r²SCAN run on Ti3O5(OH)2 (space group C2/m) finished: unit-cell parameter a = 16.001 Å, b lattice parameter = 3.733 Å, unit-cell parameter c = 9.429 Å, β angle = 98.82 deg
revTPSS run on beta-tripotassium hexafluoroaluminate finished: unit-cell parameter a = 13.443 Å, unit-cell parameter c = 8.664 Å
GGA-PBEsol run on hexagonal Os2La (space group P6_3/mmc) finished: unit-cell parameter a = 5.313 Å, unit-cell parameter c = 9.161 Å; vs experiment: a = 5.419, c = 9.083 Å (MgZn2 type (C14))
HSE06+D3 run on anti-CdI2-type ditantalum carbide finished: unit-cell parameter a = 3.073 Å, unit-cell parameter c = 4.880 Å; vs experiment: a = 3.103, c = 4.938 Å (β, hexagonal)